Computed values

crystal; case; theory; remark; result
W (110), bare; "reaction [C5H14NSi]* + Mo(NtBu)2(NMe2)2 → NMe2* + [C5H14NSi]Mo(NtBu)2(NMe2)* (Mo(NtBu)2(NMe2)2 = bis(tert-butylimido)bis(dimethylamido)molybdenum) at a full inhibitor layer of (dimethylamino)trimethylsilane (bound by SiMe3(NMe2) → SiC5H14N* + ½ H2; 2.0 per nm²), 1.48 nm² cell"; rev-vdW-DF2//r2SCAN+rVV10; "not checked against measurements; its electronic state is in doubt"; reaction barrier from the adsorbed state 2.34 eV
EI fragmentation of gaseous V(OH) to V⁺ (V(OH) + e⁻ → V⁺ + OH + 2e⁻); -; B2GP-PLYP-D3(BJ)//ωB97X-D3(BJ); not checked against measurements; Eth (thermochemical, 0 K) 10.93 eV
amorphous Al₂O₃ with 7.2 OH per 100 Å² of surface; "MoCl5 adsorbed on a full inhibitor layer of ethanethiol (bound by EtSH + OH* → C2H5S* + H2O; 4.5 per nm²), 1.11 nm² cell"; transition-state theory on rev-vdW-DF2//r2SCAN+rVV10; "not checked against measurements; one patch of a glass that a learned potential made; the slab has a lower form; with estimated vibrations"; "Arrhenius activation energy of molecular desorption at 400 °C 0.94 eV; lg(k_des/s⁻¹), molecular desorption, T = 250 °C 10.3; lg(k_des/s⁻¹), molecular desorption, T = 400 °C 12.4"
amorphous Al₂O₃ layer on the ZnO(11-20) substrate; mean line of the regular Zn atoms inside the ZnO in a stack; PBEsol ΔSCF on HSE06 geometries; one small model of the interface; E_VBM(ZnO) − ECL(Zn 2p3/2), calibrated to one measured line 1019.96 eV